Computed values

TiSiO$_4$ (P6$_3$mc) was studied in hybrid DFT (HSE06), where its formation energy equals -3.09 eV/atom.